r2SCAN run on Zr3AlN (Cmcm), (130) facet finished: r2SCAN energy change on adsorption of H2O without dissociation = -0.97 eV